{"formula": "n-decane (C₁₀H₂₂)", "xc": "rVV10", "Voigt–Reuss–Hill shear modulus [GPa]": 5.02, "isotropic Young's modulus in the Voigt–Reuss–Hill (VRH) scheme [GPa]": 13.21, "isotropic Poisson ratio (VRH)": 0.315}
{"formula": "Al6 Mo1 O12", "sg": "R3̄", "xc": "PET-OMAD-S (machine-learned potential)", "Voigt–Reuss–Hill shear modulus [GPa]": 116.9, "isotropic Young's modulus in the Voigt–Reuss–Hill (VRH) scheme [GPa]": 298.4, "elastic stiffness constant C11 [GPa]": 372.9, "elastic stiffness constant C12 [GPa]": 132.2, "elastic stiffness constant C13 [GPa]": 159.9, "elastic stiffness constant C33 [GPa]": 352.8}